DFT results

SbVSe4 [P-6m2] was studied in LDA, where its electronic DOS in a window of about ±0.2 eV centered on the Fermi energy equals 0.633 states/eV per atom, its DOS spin polarization near E_F equals -19.36 % and its maximum spin magnetic moment on a single atom equals 0.575 Bohr magnetons.
Within PBEsol, SnMgO3 [R32, rhombohedral] is found to have a directional harmonic mean hole mass ⟨1/m_h*⟩⁻¹ of 2.073 m₀.